At the MACE-MPA-0 (machine-learned potential) level, tetragonal ZrZnAg in P4/nmm shows a second-order elastic constant C44 of 51.25 GPa, a VRH Poisson's ratio of 0.342, a speed of sound (longitudinal, polycrystalline) of 3.999 km/s, a transverse sound velocity v_t of the polycrystalline aggregate of 1.958 km/s and an elastic Debye temperature θ_D of 247.0 K.
At the SevenNet-l3i5 (machine-learned potential) level, trigonal Co2Sn3 in P-3m1 shows a second-order elastic constant C44 of 25.53 GPa, a VRH Poisson's ratio of 0.386, a speed of sound (longitudinal, polycrystalline) of 3.811 km/s, a transverse sound velocity v_t of the polycrystalline aggregate of 1.643 km/s and an elastic Debye temperature θ_D of 209.6 K.
At the WC level, half-Heusler TiIrSb shows a second-order elastic constant C44 of 70.95 GPa, a VRH Poisson's ratio of 0.330, a speed of sound (longitudinal, polycrystalline) of 4.962 km/s, a transverse sound velocity v_t of the polycrystalline aggregate of 2.500 km/s and an elastic Debye temperature θ_D of 312.3 K.
According to PET-MAD-S 1.6 (machine-learned potential), tetragonal InTlBi2 in I-42d has a second-order elastic constant C44 of 18.52 GPa, a VRH Poisson's ratio of 0.339, a speed of sound (longitudinal, polycrystalline) of 2.595 km/s, a transverse sound velocity v_t of the polycrystalline aggregate of 1.281 km/s and an elastic Debye temperature θ_D of 125.6 K.
At the PET-OMat-S (machine-learned potential) level, rhombohedral Ca2Rh3Li in R-3m shows a second-order elastic constant C44 of 21.98 GPa, a VRH Poisson's ratio of 0.337, a speed of sound (longitudinal, polycrystalline) of 4.506 km/s, a transverse sound velocity v_t of the polycrystalline aggregate of 2.234 km/s and an elastic Debye temperature θ_D of 283.9 K.
According to PET-MAD-S 1.6 (machine-learned potential), trigonal BeZn3S3Te in P3m1 has a second-order elastic constant C44 of 27.84 GPa, a VRH Poisson's ratio of 0.297, a speed of sound (longitudinal, polycrystalline) of 5.050 km/s, a transverse sound velocity v_t of the polycrystalline aggregate of 2.715 km/s and an elastic Debye temperature θ_D of 330.4 K.
According to PET-OMat-S (machine-learned potential), NaAg2AlCl6 in R3 has a second-order elastic constant C44 of 7.89 GPa, a VRH Poisson's ratio of 0.357, a speed of sound (longitudinal, polycrystalline) of 3.453 km/s, a transverse sound velocity v_t of the polycrystalline aggregate of 1.630 km/s and an elastic Debye temperature θ_D of 191.0 K.
According to r²SCAN, tetragonal Fe4Co5 in I4/mmm (remark: doubtful: it relaxed to a cell whose proportions differ from the given one's by over 8%) has a second-order elastic constant C44 of 76.43 GPa and a largest local spin magnetic moment μ_spin of 2.969 μB.
According to GGA-PBEsol, tetragonal LiAgZnBr4 in I-4 has a second-order elastic constant C44 of 7.66 GPa, a highest phonon frequency at q = 0 for the cell used in the calculation of 297.9 cm-1, a ΔE_mix vs. I-4 Ag2ZnBr4 and I-4 Li2ZnBr4 of 0.485 meV atom⁻¹, a VRH Poisson's ratio of 0.329, a speed of sound (longitudinal, polycrystalline) of 2.307 km/s and a transverse sound velocity v_t of the polycrystalline aggregate of 1.164 km/s.
At the SevenNet-0+D3(BJ) (machine-learned potential) level, ZnAlAsSe in R3m shows a second-order elastic constant C44 of 22.43 GPa, a VRH Poisson's ratio of 0.331, a speed of sound (longitudinal, polycrystalline) of 4.745 km/s, a transverse sound velocity v_t of the polycrystalline aggregate of 2.386 km/s and an elastic Debye temperature θ_D of 281.6 K.
At the MACE-MPA-0 (machine-learned potential) level, tetragonal Yb2ScInO in P4/mmm shows a second-order elastic constant C44 of 56.85 GPa, a VRH Poisson's ratio of 0.227, a speed of sound (longitudinal, polycrystalline) of 3.663 km/s, a transverse sound velocity v_t of the polycrystalline aggregate of 2.178 km/s and an elastic Debye temperature θ_D of 259.9 K.
According to GGA-PBEsol, trigonal CaRu2O6 in P-31m has a second-order elastic constant C44 of 42.60 GPa, a VRH Poisson's ratio of 0.318, a speed of sound (longitudinal, polycrystalline) of 5.681 km/s, a transverse sound velocity v_t of the polycrystalline aggregate of 2.937 km/s and an elastic Debye temperature θ_D of 423.0 K.
At the r²SCAN level, Mn2InAl in P4/mmm (remark: doubtful) shows a second-order elastic constant C44 of 59.96 GPa, a VRH Poisson's ratio of 0.233, a speed of sound (longitudinal, polycrystalline) of 4.700 km/s, a transverse sound velocity v_t of the polycrystalline aggregate of 2.774 km/s and an elastic Debye temperature θ_D of 362.0 K.
At the PET-OMat-S (machine-learned potential) level, tetragonal Ba5Mg in P4/mmm shows a second-order elastic constant C44 of 8.81 GPa, a VRH Poisson's ratio of 0.239, a speed of sound (longitudinal, polycrystalline) of 2.249 km/s, a transverse sound velocity v_t of the polycrystalline aggregate of 1.317 km/s and an elastic Debye temperature θ_D of 112.7 K.
At the SevenNet-0 (machine-learned potential) level, Pd5Ag2Cu in I4/mmm shows a second-order elastic constant C44 of 55.87 GPa, a VRH Poisson's ratio of 0.394, a speed of sound (longitudinal, polycrystalline) of 4.012 km/s, a transverse sound velocity v_t of the polycrystalline aggregate of 1.677 km/s and an elastic Debye temperature θ_D of 225.5 K.
At the PET-MAD-S 1.6 (machine-learned potential) level, Sn2CdS2Se in P3m1 shows a second-order elastic constant C44 of 21.84 GPa, a VRH Poisson's ratio of 0.338, a speed of sound (longitudinal, polycrystalline) of 3.801 km/s, a transverse sound velocity v_t of the polycrystalline aggregate of 1.879 km/s and an elastic Debye temperature θ_D of 217.5 K.
At the PET-OMAD-S (machine-learned potential) level, La3GeTe2 in P-3m1 shows a second-order elastic constant C44 of 44.72 GPa, a VRH Poisson's ratio of 0.315, a speed of sound (longitudinal, polycrystalline) of 3.614 km/s, a transverse sound velocity v_t of the polycrystalline aggregate of 1.877 km/s and an elastic Debye temperature θ_D of 196.9 K.
According to MACE-MPA-0 (machine-learned potential), rhombohedral Y2RuCo3 in R-3m has a second-order elastic constant C44 of 31.65 GPa, a VRH Poisson's ratio of 0.370, a speed of sound (longitudinal, polycrystalline) of 4.451 km/s, a transverse sound velocity v_t of the polycrystalline aggregate of 2.019 km/s and an elastic Debye temperature θ_D of 268.1 K.
At the PET-OMat-S (machine-learned potential) level, tetragonal ZrAl2Mn3 in P4/mmm (remark: doubtful: it relaxed to a cell whose proportions differ from the given one's by over 8%) shows a second-order elastic constant C44 of 66.77 GPa and a VRH Poisson's ratio of 0.350.
According to PET-OMAD-S (machine-learned potential), tetragonal RuAl7 in P4/mmm has a second-order elastic constant C44 of 33.65 GPa, a VRH Poisson's ratio of 0.332, a speed of sound (longitudinal, polycrystalline) of 6.230 km/s, a transverse sound velocity v_t of the polycrystalline aggregate of 3.122 km/s and an elastic Debye temperature θ_D of 422.1 K.
According to PET-OMAD-S (machine-learned potential), tetragonal Mg2CdZnTe4 in P-4m2 has a second-order elastic constant C44 of 18.55 GPa, a VRH Poisson's ratio of 0.339, a speed of sound (longitudinal, polycrystalline) of 3.475 km/s, a transverse sound velocity v_t of the polycrystalline aggregate of 1.716 km/s and an elastic Debye temperature θ_D of 180.3 K.
At the GGA-PBEsol level, tetragonal YHfGa6 in P4/mmm shows a second-order elastic constant C44 of 41.36 GPa, a VRH Poisson's ratio of 0.301, a speed of sound (longitudinal, polycrystalline) of 4.224 km/s, a transverse sound velocity v_t of the polycrystalline aggregate of 2.253 km/s and an elastic Debye temperature θ_D of 288.6 K.
At the PBE0-1/3 level, rhombohedral Co4AsP3SeS3 in R3 shows a second-order elastic constant C44 of 147.3 GPa, a highest phonon frequency at q = 0 for the cell used in the calculation of 501.7 cm-1, a ΔE_mix vs. R3 Co4P4SeS3 and R3 Co4As4SeS3 of 16.53 meV atom⁻¹, a VRH Poisson's ratio of 0.147, a speed of sound (longitudinal, polycrystalline) of 7.480 km/s and a transverse sound velocity v_t of the polycrystalline aggregate of 4.812 km/s.
At the PET-OMat-S (machine-learned potential) level, trigonal GeSi2C2Sn in P3m1 shows a second-order elastic constant C44 of 65.46 GPa, a VRH Poisson's ratio of 0.249, a Vickers hardness (empirical model) of 9.853 GPa, a speed of sound (longitudinal, polycrystalline) of 6.419 km/s, a transverse sound velocity v_t of the polycrystalline aggregate of 3.709 km/s and an elastic Debye temperature θ_D of 488.1 K.